DFT results

hexagonal VB₂, external pressure of 10 GPa / PET-OMAD-S (machine-learned potential) (remark: without LO-TO splitting) / highest Γ-point phonon frequency: 972 cm-1
TiAgAl₂ [P6̄m2] / DFT (PBEsol) (remark: without LO-TO splitting) / highest Γ-point phonon frequency: 330 cm-1